Computed values

PBEsol run on Nb6Ni7, thin film exposing the (10-11) face, about 8 Å thick finished: E_vac − E_F = 4.24 eV
r2SCAN+D3(BJ)-ATM run on YPdAs (P31m), neutral Pd vacancy, 27-atom cell, from the pure elements finished: ΔE_f = 1.12 eV
HSE06 run on CsGaBr4 (Pnma), (100) surface, 6.1 Å film finished: theoretical bandgap = 5.21 eV
LDA run on AgPd8Zn2(100) (C2/m, #12), 19.6 Å film finished: average DOS within approximately ±0.2 eV of the Fermi level = 0.838 states/eV per atom
HSE06 run on CsNa2S3SeTa (Cm, #8) finished: mixing energy relative to CsNa2TaS4 and CsNa2TaSe4 in the I-42m structure = -0.672 meV per atom
PBEsol run on GeSeSnTe (Pm, #6) finished: a-axis length = 4.192 Å, b = 4.192 Å, lattice parameter c = 6.154 Å
optB88-vdW run on S2Zr(100) (P21/m, #11), 14.4 Å film finished: electron affinity (EA) = 5.13 eV
HSE12 run on Zr2PtSi2 (Immm), (100) surface, 3.8 Å film (remark: doubtful: it includes the strain energy of another functional's geometry) finished: surface energy per unit area = 2.40 J m⁻²
EV93 run on K2PdS2 (Pbam), (100) surface, 10.2 Å film finished: theoretical bandgap = 0.31 eV
r2SCAN+D3(BJ) run on HfSe8TaZr2 (C2/m, #12), neutral zirconium interstitial (Zr_i), 24-atom cell finished: displacement d_max of the most displaced host atom = 0.356 Å
HSE06 run on MgBe2N2 (P-3m1), (10-11) surface, 13.6 Å film finished: electron affinity (EA) = 0.92 eV
LDA run on Pd6Sb2Si (P31m, #157), bismuth on the antimony site (BiSb), 1 in 12 (remark: doubtful: it includes the strain energy of another functional's geometry) finished: substitution energy = 0.61 eV